Simulation summary

Compound, Symmetry, Case, Theory, Remark, Energy of substitution [eV]
hexagonal ordered W0.25Mo0.75STe, "P-6m2, no. 187", "Bi dopant on a S site (next to 3 Mo), 1 out of 16", r²SCAN, doubtful: it includes the strain energy of another functional's geometry, 2.00
Pt3Ag, I4/mmm, "Cd substituting for Ag, 1 in 8", optB88-vdW, doubtful: it includes the strain energy of another functional's geometry, -0.91